* UTl₂RbI₆ (space group No. 146): HSE calculated smallest direct gap 3.05 eV
* ZnDyCsSe₃ (space group No. 63): HSE (remark: 4f levels left out) calculated smallest direct gap 3.09 eV
* Ca3In2Br8 (space group C2/m): HSE calculated smallest direct gap 4.24 eV, calculated E_gap with SO coupling 4.17 eV
* C18H17ClO2S (space group P-1): HSE calculated smallest direct gap 4.08 eV, calculated E_gap with SO coupling 4.06 eV
* Sn₂SiSe₄ (space group No. 11): HSE calculated smallest direct gap 1.62 eV, calculated E_gap with SO coupling 1.29 eV, calculated minimum vertical band gap in the presence of SOC 1.59 eV
* NdOBr (neodymium oxide bromide) (space group No. 129): HSE (remark: 4f levels left out) calculated smallest direct gap 5.65 eV
* RuBaO₄ (space group No. 14): HSE calculated smallest direct gap 2.50 eV
* RhRb₆F₁₂ (space group No. 2): HSE calculated smallest direct gap 2.33 eV
* Cs2CoU3O12 (space group R-3m): r2SCAN+U calculated smallest direct gap 1.41 eV, calculated E_gap with SO coupling 1.02 eV
* La₂CuSe₄O₁₂ (space group No. 14): HSE calculated smallest direct gap 4.16 eV
* C12H17NO3S (space group P-1): HSE calculated smallest direct gap 4.94 eV, calculated E_gap with SO coupling 4.93 eV
* K2Ce2SnSe6 (space group C2/m): HSE calculated smallest direct gap 1.13 eV, calculated E_gap with SO coupling 0.98 eV, calculated minimum vertical band gap in the presence of SOC 0.98 eV